Calculated properties

HISS + one-dimensional multiphonon theory with HSE06 coupling predicts that a substitutional Hg impurity at the Hf site in monoclinic HfO2 (P21/c) (spin-polarized, total moment 1 μB at charge state -1 and 0 μB at charge state -2) (remark: the carrier changes its orbital on the way; the host also self-traps holes; from an extrapolated curve; other routes probably dominate; near or past the s-wave limit, so it only shows fast capture; depends on where the coupling is taken; such values missed their lab check badly, and real capture can be far faster) has a direct multiphonon capture cross-section at 300 K (hole capture at charge -2) of 1.5e-15 cm².